Compound, Space group, System, Method, Result
Cu5ZrHf2, I4/mmm, -, PBEsol, density of states within about 0.4 eV of the Fermi level 0.590 states/eV per atom; energy of mixing from Zr3Cu5 and Hf3Cu5 in the P4/mmm structure -1.785 meV/atom
ScIr2Ga4, R-3m, "Sn substituting for Ga (10-fold site), 1 in 16", r2SCAN, density of states within about 0.4 eV of the Fermi level 0.411 states/eV per atom
PdPt3Ca2Ge4, P-4m2, "neutral Pd_Pt center (4-fold site), 30-atom host supercell", HSE06, density of states within about 0.4 eV of the Fermi level 0.359 states/eV per atom
CoFe2Ge, F-43m, "Li_Ge center, 1 out of 8", LDA, density of states within about 0.4 eV of the Fermi level 0.800 states/eV per atom; spin polarisation near the Fermi level -3.08 %; net spin moment of the cell 36.66 μB; largest spin moment on one atom 2.520 μB
Co5TaTi6, Immm, "neutral V_Co center (site 1 of 3), 24-atom host supercell", SOGGA, density of states within about 0.4 eV of the Fermi level 1.007 states/eV per atom; net spin moment of the cell 0.004 μB; largest spin moment on one atom 0.002 μB
MoCa6O8, Fm-3m, -, GAM, density of states within about 0.4 eV of the Fermi level 0.259 states/eV per atom; spin polarisation near the Fermi level 99.99 %; largest spin moment on one atom 1.656 μB
VPd3, Pm-3m, -, optB88-vdW+SOC, "density of states within about 0.4 eV of the Fermi level 1.020 states/eV per atom; largest spin moment on one atom 1.277 μB; largest orbital moment on one atom, in size 0.026 μB"
AlZr2Sc, P4/mmm, -, PBEsol, density of states within about 0.4 eV of the Fermi level 0.945 states/eV per atom